{"formula": "WAlB MAB phase", "xc": "r²SCAN", "elastic shear modulus [GPa]": 161, "tensile modulus [GPa]": 395}